DFT results

DFT (r2SCAN) run on Ru-for-Al substitution at the (101)[010] symmetric tilt grain boundary in the θ phase CuAl2, most favorable segregation site, 1 solute per 0.92 nm² (remark: a lower structure of the clean boundary exists) finished: nearest Al neighbour distance from the Ru solute = 2.41 Å, nearest Cu neighbour distance from the Ru solute = 2.57 Å, Bader charge of the ruthenium solute = -2.84 e, volume of the Voronoi polyhedron around the Ru solute = 13.7 Å3